Simulation summary

r2SCAN gives AgPd14Sb (space group I4/mmm, #139) an enthalpy of formation of -0.13 eV/atom. r2SCAN gives CsNaO3Ti (space group Cmcm, #63) an enthalpy of formation of -2.66 eV/atom. HSE06 predicts that CeO7Pa2 (space group R-3m, #166) has an enthalpy of formation of -3.67 eV/atom. r2SCAN gives ilmenite-type magnesium metagermanate (space group R-3, #148) an enthalpy of formation of -2.34 eV/atom. Experiment gives MgGeO3 (phase not stated) a formation enthalpy of -1208.3 kJ/mol (298 K). r2SCAN gives P15Tb16Zn (space group Im-3m, #229) an enthalpy of formation of -1.75 eV/atom. r2SCAN gives Ga2MgPt2 (space group Pmmn, #59) an enthalpy of formation of -0.73 eV/atom. r2SCAN predicts that IrMoTi2 (space group Fm-3m, #225) has an enthalpy of formation of -0.68 eV/atom. r2SCAN gives CoNiY (space group Imma, #74) an enthalpy of formation of -0.21 eV/atom. HSE06 gives Ca4Al6CrO16 (space group I-4) an enthalpy of formation of -2.95 eV/atom. r2SCAN+rVV10 predicts that CoTe (cobalt(II) telluride) (space group P63/mmc, #194) has an enthalpy of formation of -0.06 eV/atom. As measured, it has a formation enthalpy of -37.6 kJ/mol (NiAs type, 298 K). r2SCAN predicts that Si4TaZr5 (space group P4/mbm, #127) has an enthalpy of formation of -0.90 eV/atom. r2SCAN predicts that PdAg6 (space group R-3m) has an enthalpy of formation of -0.01 eV/atom. HSE06+D3 predicts that AlSiCN (space group P3m1) has an enthalpy of formation of -0.94 eV/atom. r2SCAN gives Gd2Ir2Mg (space group Immm, #71) an enthalpy of formation of -0.74 eV/atom. rev-vdW-DF2 gives Sc2Se2S (space group R-3m) an enthalpy of formation of -1.79 eV/atom. r2SCAN gives Cu3La3Zn (space group Cmcm, #63) an enthalpy of formation of -0.20 eV/atom.